| Formula | Symmetry | Case | Theory | Remark | Result |
|---|---|---|---|---|---|
| Ag12InAl3 | P4/mmm, #123 | neutral Ag vacancy (V_Ag) (site 2 of 5), 32 atoms/cell | r²SCAN+D4+SOC | doubtful | density of states within about 0.4 eV of the Fermi level 0.318 states/eV per atom |
| NbCr3C4 | Pm-3m, #221 | - | BEEF-vdW | - | density of states within about 0.4 eV of the Fermi level 0.757 states/eV per atom; spin polarisation near the Fermi level 56.10 %; largest spin moment on one atom 1.944 μB |
| VAu6Ag | P4/mmm, #123 | neutral Au vacancy (Vac_Au) (next to 8 Au and 4 V), 32 atoms/cell | HSE | doubtful: the cells may be in different spin or electronic states, so their differences needn't come from the stated change | density of states within about 0.4 eV of the Fermi level 0.337 states/eV per atom; largest spin moment on one atom 2.667 μB |
| TaNb3C2N2 | P-6m2, #187 | neutral O at an interstitial site (O_i), 32 atoms/cell | vdW-DF-cx | - | density of states within about 0.4 eV of the Fermi level 0.357 states/eV per atom |
| Mg2Pd3As2 | C2/m, #12 | neutral As-on-Mg antisite (As_Mg), 28 atoms/cell | HSE | - | density of states within about 0.4 eV of the Fermi level 0.296 states/eV per atom |
| PtPdSn4 | P4/mmm | - | OFR2 | - | density of states within about 0.4 eV of the Fermi level 0.382 states/eV per atom |
| NiAs-type NbS | P63/mmc | - | rev-vdW-DF2 | - | density of states within about 0.4 eV of the Fermi level 0.628 states/eV per atom |
| Zr2Ni12Si7 | P-3, #147 | Sb substituting for Si (Sb_Si) (6-fold site), site fraction 1/14 | GGA-PBEsol | - | density of states within about 0.4 eV of the Fermi level 0.541 states/eV per atom |
| CaPd4In2 | P42/mnm | - | optB88-vdW | - | density of states within about 0.4 eV of the Fermi level 0.463 states/eV per atom |
| BaAgO2 | P4/mmm, #123 | Ca substituting for Ba (Ca_Ba), 12.5% Ca doping | GGA-PBEsol | - | density of states within about 0.4 eV of the Fermi level 0.205 states/eV per atom |
| Ca2Pt6Pd2P | Cm, #8 | - | GGA-PBEsol | - | density of states within about 0.4 eV of the Fermi level 0.502 states/eV per atom |
| Y3NiCu2Al3 | P31m, #157 | - | DFT-LDA | - | density of states within about 0.4 eV of the Fermi level 0.751 states/eV per atom |
| Ru2Rh3CoAl6 | I4/mmm, #139 | neutral Rh vacancy (V_Rh) (14-fold site), 24 atoms/cell | HSE12s | - | density of states within about 0.4 eV of the Fermi level 0.171 states/eV per atom |
| ZrSnSe4 | - | Ga substituting for Sn in a sheet, 16.7% Ga | HSE12s | - | density of states within about 0.4 eV of the Fermi level 0.278 states/eV per atom |
| TaNb2MoW12 | Fmmm, #69 | - | GGA-PBEsol | - | density of states within about 0.4 eV of the Fermi level 0.433 states/eV per atom; shear modulus (Hill average) 131.9 GPa; Young's modulus (Hill average) 344.4 GPa; highest zone-centre vibration of the computed cell 273.8 cm⁻¹; energy of mixing from NbMoW6 and TaNbW6 in the Pmmm structure -0.648 meV/atom; Poisson's ratio (Hill average) 0.305 |
| Cs4TlBi3 | Pmm2, #25 | neutral F at an interstitial site (F_i), 32 atoms/cell | r²SCAN+SOC | - | density of states within about 0.4 eV of the Fermi level 0.396 states/eV per atom |
| MgSc4RuGa2 | R-3m | neutral Ga-on-Ru antisite, 32-atom cell | MS0 | - | density of states within about 0.4 eV of the Fermi level 0.407 states/eV per atom |
| Ti6O | C2/m | - | OFR2 | - | density of states within about 0.4 eV of the Fermi level 0.861 states/eV per atom |
| NbAu2 | P6/mmm, #191 | Re substituting for Au (Re_Au), 8.33% Re doping | GGA-PBEsol | - | density of states within about 0.4 eV of the Fermi level 0.542 states/eV per atom |
| Ti2Ni | Fd-3m, #227 | Bi substituting for Ti (Bi_Ti) (14-fold site), site fraction 1/16 | HSE | - | density of states within about 0.4 eV of the Fermi level 0.647 states/eV per atom |
| Ca3TaO6 | R-3 | - | BEEF-vdW | - | density of states within about 0.4 eV of the Fermi level 0.987 states/eV per atom |
| Mg14InBi | P4/mmm, #123 | neutral Mg vacancy (V_Mg) (site 5 of 5), 32 atoms/cell | GGA-PBEsol | - | density of states within about 0.4 eV of the Fermi level 0.416 states/eV per atom |
| Ba2HfNbO6 | I4/mmm, #139 | F substituting for O (F_O), site fraction 1/18 | GGA-PBEsol | - | density of states within about 0.4 eV of the Fermi level 0.280 states/eV per atom |
| ScRh4In3 | C2/m, #12 | - | HSE | - | density of states within about 0.4 eV of the Fermi level 0.325 states/eV per atom |